Computed values

[DFT-LDA] InAlO3 [R3c]: lattice parameter along the a axis = 5.110 angstrom, c = 13.21 angstrom, theoretical density = 6.332 g/cc, nearest-neighbor distance averaged over all atoms = 1.920 angstrom, average distance from In to its 6 nearest neighbors = 2.178 angstrom
[r2SCAN+D3(BJ)] zinc indium sulfide (Zn3In2S6) [P3m1, #156]: lattice parameter along the a axis = 3.857 angstrom, c = 18.13 angstrom; vs observed: a = 3.87, c = 18.9 Å (X-ray diffraction)
[GGA-PBE] lanthanum dititanate [Cmc21, #36], Ce-for-La substitution (7-fold site), 1 of 8 replaced: lattice parameter along the a axis = 3.907 angstrom, b-axis lattice constant = 25.87 angstrom, c = 5.609 angstrom, average of the 7 shortest interatomic distances from the doping site = 2.456 angstrom, relative change in volume per atom = -0.964 %
[GGA-PBEsol] gallium aluminum arsenide (GaAl2As3) [Immm, #71]: lattice parameter along the a axis = 3.747 angstrom, b-axis lattice constant = 5.263 angstrom, c = 11.21 angstrom, theoretical density = 5.233 g/cc, nearest-neighbor distance averaged over all atoms = 2.622 angstrom, shortest interatomic distance = 2.617 angstrom